Simulation summary

At the DLPNO-CCSD(T)/CBS//B3LYP-D4 plus ωB97M-V/SMD solvation level, the aqueous cleavage of the Si-Sn bond of SiH3-SnH3 (a cluster model of SiGeSn) by water (3 further explicit waters, in pure water, direct path with no adduct) (remark: this method missed its lab check) shows a Gibbs free energy of association of the separated reactants into the reactant complex at 25 °C of 22.9 kJ/mol, a ΔG_TS1 vs. isolated reactants (Si-O forms, Si-Sn breaks, H transfer, 25 °C) of 84.9 kJ/mol, a free energy at 25 °C of the bond-cleaved intermediate with a new group on the centre, relative to the isolated reactants of 68.8 kJ/mol, a ΔG(separated reactants → TS2) at 25 °C with 2 H transfers in TS2 of 80.3 kJ/mol and a product-complex free energy at 25 °C, referenced to the free reactants of -28.2 kJ/mol.
According to r2SCAN-D4//ωB97X-D3(BJ), the gas-phase ion-pair formation e⁻ + Ta(NtBu)(NEtMe) → Ta(NtBu)⁻ + NEtMe⁺ (rearranged) + e⁻ (remark: not checked against measurements) has a thermodynamic threshold energy at 0 K of 8.48 eV.
At the HSE06 on r2SCAN geometries level, an O atom (bonded to 1 Ga and 3 Zn; 3.88 Å from the defect) at an O vacancy holding one H (charge +1; as H on metal; the missing O was bonded to 1 In, 1 Ga and 2 Zn; nearest metals Ga at 1.8 Å, Zn at 2.0 Å, In at 2.1 Å, Zn at 2.7 Å and Zn at 3.0 Å) in amorphous multicomponent oxide with In, Ga and Zn cations in a mole ratio of 5:1:6 (remark: such values missed their lab check; a learned potential made the glass) shows an electric quadrupole coupling constant C_Q of the O-17 nucleus of 4.22 MHz.
At the LDA on r2SCAN+rVV10 geometries level, the 180° domain wall on (10-10) in wurtzite ZnO (the zigzag inversion boundary IDB*, at -3% biaxial strain across the polar axis) (remark: not checked against measurements) shows a wall energy of 228.5 mJ/m² and a domain-wall migration barrier per unit area of 387.8 mJ/m².
According to rev-vdW-DF2, CHC(C)C on Ni(111) (remark: this method missed its lab check) has a formation energy ΔE_f with respect to gaseous CH4 and H2 of 6.73 eV.
At the a collision-limit estimate on ωB97M(2)//PBE0-D3(BJ) level, the gas-phase reaction [Al(SiH3)3]2 → 2 Al(SiH3)3 (remark: not checked against measurements) shows an upper-limit estimate of log10(k_∞ / s⁻¹) at T = 200 °C of 10.1 and an upper-limit estimate of log10(k_∞ / s⁻¹) at T = 300 °C of 12.1.
At the r2SCAN+rVV10 level, the reaction [S]* + Ru(tmm)(CO)3 → [S]Ru(tmm)(CO)2* + CO (Ru(tmm)(CO)3 = tricarbonyl(trimethylenemethane)ruthenium) at a full inhibitor layer of butanethiol (bound by BuSH → C4H9* + S* + ½ H2; 2.7 per nm²), less one molecule per cell, on clean W(110) surface (1.48 nm² surface unit cell) (remark: not checked against measurements; other bonds change too) shows a ΔE, separated reactants → adsorbed products of -2.52 eV.
At the r2SCAN+rVV10 level, the reaction Si-O + H2O → Si-OH + H-O of one molecule with one Si-O bond in amorphous La2Si2O7 network (local geometry of one site picked for a low-energy final state: 1.62 Å bond from the attacked Si (4 O ligands) to the leaving O (bound to 1 Si and 2 La, angles to the bond 100° and 145°)) (remark: a learned potential made the glass; other bonds change too; a higher saddle may lie on the way) shows a zero-point energy (ZPE) contribution to the transition state energy, referenced to the isolated molecule and the empty glass of 0.09 eV.
According to transition-state theory on r2SCAN+rVV10, the reaction Si-O + H2O → Si-OH + H-O of one molecule with one Si-O bond in amorphous ZrSiO4 network (local geometry of one site picked for a low-energy final state: 1.62 Å bond from the attacked Si (4 O ligands) to the leaving O (bound to 1 Si and 2 Zr, angles to the bond 90° and 171°)) (remark: not checked against measurements; a learned potential made the glass; other bonds change too; the search is unsure in glasses with a metal; includes the molecule's move from another atom, where it may react more easily; the attacked bond doesn't fully break; a higher saddle may lie on the way; no tunnelling or back reaction) has a log10 of the rate constant in s⁻¹ from the pre-reaction complex at 400 °C of 6.3 and a log10 of the rate constant in s⁻¹ from the pre-reaction complex at 900 °C of 9.1.
According to HSE06 on r2SCAN geometries, an O atom (bonded to 2 In, 1 Ga and 1 Zn; 2.71 Å from the defect) at an O vacancy holding one H (charge -1; as H on metal; the missing O was bonded to 2 In, 1 Ga and 1 Zn; nearest metals Ga at 1.7 Å, Zn at 2.6 Å, In at 2.6 Å, In at 3.0 Å and Zn at 3.4 Å) in amorphous InGaZnO4 of low density (4.75 g/cm³) (remark: such values missed their lab check; a learned potential made the glass; it may ionize in a larger cell; metals trap two of the electrons, and in HSE06 such forms are almost never as stable as charge +1; includes a lasting rearrangement of the glass; the sign means little, as η is near 1) has an electric quadrupole coupling constant C_Q of the O-17 nucleus of -2.74 MHz.
According to PBEsol, the band of the O-H stretch of hydrogen-bonded OH bonded to Si (the higher in wavenumber of 2 such; 7 modes per cell) on α-quartz SiO2(0001) with 9.7 geminal silanols per nm² (1.4 nm² supercell) (remark: not checked against measurements) has an IR band intensity per simulation cell (electric field along the surface normal) of 0.1 km/mol.
At the ωB97M-V/SMD//B3LYP-D4 level, Si–N bond cleavage by F⁻ in the silicon nitride cluster model SiH(OH)2-NHSiH3 in aqueous solution (3 additional explicit water molecules, 1 M etchant, associative mechanism) (remark: this method missed its lab check) shows a Gibbs free energy of association of the separated reactants into the reactant complex at 25 °C of 21.0 kJ/mol, a Gibbs free energy of the first transition state (Si-F bond formation) relative to the separated reactants at 25 °C of 32.8 kJ/mol, a relative free energy ΔG of the adduct IM1 at 25 °C (separated reactants taken as zero) of 29.0 kJ/mol, a relative free energy of the second transition structure (H transfer) at 25 °C, with the sum of the isolated reactants set to zero of 64.1 kJ/mol, a G(INT2, adduct) − G(separated reactants) at 25 °C of 52.7 kJ/mol and a product-complex free energy at 25 °C, referenced to the free reactants of 1.7 kJ/mol.
At the optB88-vdW//rev-vdW-DF2 level, Ir(acac)(CO)2 adsorbed on Ir(111) precovered with 5.6 NH per nm² (1.61 nm² cell, acac: acetylacetonate) (remark: the same calculation in rev-vdW-DF2 missed its lab check on clean surfaces; the layer rearranges into a higher form than its reference, and a lower one may exist; the layer has a lower arrangement that the search missed; the search may have missed a lower arrangement of the layer) shows an E_ad (negative = bound) of -1.97 eV and an adsorption energy penalty vs. the clean surface (positive = weaker binding) of 1.02 eV.
At the HSE06//r2SCAN+rVV10 level, the reaction OH(surface) + HCl(g) → Cl(surface) + H2O(g) on amorphous HfO2 with 1.7 Cl per nm² put in place of OH, relative to a starting surface with 6.7 OH per nm² (surface unit cell of 1.20 nm²) (remark: not checked against measurements; a rebuilt layer, which a real surface needn't reach; one patch of a glass that a learned potential made) shows a mean energy change of the reaction on going from zero to this coverage of -0.51 eV and a coverage-averaged reaction energy, 0.8 nm⁻² → this coverage of -0.31 eV.
According to LDA on r2SCAN+rVV10 geometries, a metal-ferroelectric-metal stack of (111)-oriented Pca2_1 HfO2 and V-terminated VN(111) at zero bias (6-cation-layer film, NaCl-type VN coherently strained to it, single domain, atomically abrupt interfaces, cubic fluorite as the polarization reference) (remark: not checked against measurements; the electrode is strained by up to 7.3%; an electrode reconstructed) has an electric field across the film thickness (negative when opposing the polarisation) of 0.9 MV/cm.
According to scalar-relativistic CCSD(T), an isolated pair of neutral He and Sb atoms (lowest electronic state found, head-on collision, by centre-of-mass energy) (remark: not checked against measurements) has a distance of closest approach at 1 eV of 2.141 Å, a distance of closest approach at 3 eV of 1.617 Å, a distance of closest approach at 10 eV of 1.211 Å, a distance of closest approach at 30 eV of 0.948 Å, a distance of closest approach at 100 eV of 0.681 Å and a distance of closest approach at 300 eV of 0.461 Å.
According to HSE06 on r2SCAN geometries, a Ga atom (with a share of the trapped electrons; neighbours O at 1.90, 1.95 and 1.95 Å; nearest metal Ga at 2.50 Å; 1.09 Å from the defect) at an O vacancy holding one H (charge -1; as H on metal; the missing O was bonded to 2 Ga and 2 Zn; nearest metals Ga at 1.1 Å, Ga at 1.7 Å, Zn at 2.5 Å, Ga at 3.2 Å and Zn at 3.4 Å) in amorphous Ga-Zn-O with Ga:Zn = 2:1 (remark: such values missed their lab check; a learned potential made the glass; metals trap two of the electrons, and in HSE06 such forms are almost never as stable as charge +1; includes a lasting rearrangement of the glass) has a ⁷¹Ga quadrupolar coupling constant C_Q of -27.0 MHz and a quadrupolar asymmetry of 0.61.
According to r2SCAN, a Zn atom (bonded to 5 O; to 4 O without the defect; 2.09 Å from the defect) at an O vacancy (charge +2; the missing O was bonded to 1 In and 3 Zn; nearest metals Zn at 2.1 Å, In at 2.2 Å, Zn at 2.3 Å, Zn at 2.4 Å and In at 3.4 Å) in amorphous In-Zn-O with In:Zn = 1:3 (remark: such values missed their lab check; a learned potential made the glass; includes a lasting rearrangement of the glass) has a C_Q(⁶⁷Zn) of -23.0 MHz and a quadrupolar asymmetry of 0.61.
At the PBE0-D3(BJ)/SMD//B3LYP-D4 level, the aqueous cleavage of the Si-Si bond of SiH2(OH)-SiH2BH3⁻ (a cluster model of boron-doped silicon) by F⁻ (3 additional explicit water molecules, 1 M etchant, associative mechanism) (remark: this method missed its lab check; continuum solvation is poor at so high a charge) shows a largest free energy barrier at 25 °C measured from the reactants or any preceding minimum of 127.7 kJ/mol and a log10 of the Eyring rate constant per bond (s⁻¹) at 25 °C and 1 M etchant of -9.6.
At the PBEsol (partly with r2SCAN force constants) + T-matrix and Boltzmann transport level, manganese incorporated on the carbon sublattice in zincblende SiC (1 × 10²⁰ defects per cm³ in the +1 charge state, 2 unpaired spins each, manganese displaced to an interstitial-like position next to its vacated site, excluding scattering by free carriers) (remark: the same calculation in r2SCAN missed its lab check on dopants that give free carriers; leaves out scattering by the defect's spin or reorientation; from a small supercell, whose images affect the defect strongly) shows an average phonon-defect relaxation rate 1/τ at 2 THz, mass mismatch only of 0.20 ns⁻¹, an average phonon-defect relaxation rate 1/τ at 3 THz, mass mismatch only of 1.2 ns⁻¹, an average phonon-defect relaxation rate 1/τ at 4 THz, mass mismatch only of 5.5 ns⁻¹, an average phonon-defect relaxation rate 1/τ at 6 THz, mass mismatch only of 77 ns⁻¹, an average phonon-defect relaxation rate 1/τ at 8 THz, mass mismatch only of 93 ns⁻¹ and an average phonon-defect relaxation rate 1/τ at 12 THz, mass mismatch only of 47 ns⁻¹.
According to rev-vdW-DF2, an adlayer of NH2 on the Si-terminated (011) surface of MnP-type RhSi (lattice parameters b < a < c) (1.58 nm² surface supercell) (remark: the surface itself rearranges; at best metastable in rev-vdW-DF2; may be far too high, as forms that rebuild the surface were set aside) has a φ (coverage 15.2 nm⁻²) of 2.51 eV and a mean Bader charge per adsorbate at 15.2 per nm² of -0.65 e.
At the PBEsol level, Ga-doped wurtzite Al0.67Sc0.33N with Ga on 33.3% of cation sites (single-domain, fully relaxed Sc16Al16Ga16N48 supercell, one special quasi-random structure) (remark: not checked against measurements) shows a C11 of 284 GPa, a C12 of 142 GPa, a C13 of 126 GPa, a C33 of 208 GPa and a C44 of 83 GPa.
At the r2SCAN+rVV10//rev-vdW-DF2 level, the reaction Ta(N(CH3)2)2* → Ta(CH3NCH2)(N(CH3)2)* + H* on N-terminated ε-TaN(10-11) (remark: the same calculation in rev-vdW-DF2 missed its lab check; the barrier may be too low, as DFT didn't follow the whole path) shows an intrinsic activation energy of the surface step, from the adsorbed reactant of 0.50 eV.
According to LAK on r2SCAN geometries, an O atom (bonded to 1 Ga and 3 Zn; 3.27 Å from the defect) at an O vacancy holding two H (charge 0; as two H on metals; the missing O was bonded to 2 Ga and 1 Zn; nearest metals Ga at 1.7 Å, Zn at 1.9 Å, Ga at 2.9 Å, Zn at 3.4 Å and Zn at 3.6 Å) in amorphous Ga-Zn-O with Ga:Zn = 1:5 (remark: such values missed their lab check; a learned potential made the glass; includes a lasting rearrangement of the glass) has an electric quadrupole coupling constant C_Q of the O-17 nucleus of -1.98 MHz.